With VASP (PBE, full mesh), we obtain for tellurium in a 3-micron silicon layer with a doping density of 1.5×10^14 cm^-3 a depth of the last level below the conduction band edge of 0.352 eV and a log₁₀ of the current density under dark conditions of -16.5 A/cm².

With VASP (PBE, full mesh), we obtain for the sulfur–aluminum complex in a silicon layer of thickness 15 µm and dopant density 1×10¹⁴ cm⁻³ a depth of the last level below the conduction band edge of 0.402 eV and a log₁₀ of the current density under dark conditions of -17.0 A/cm².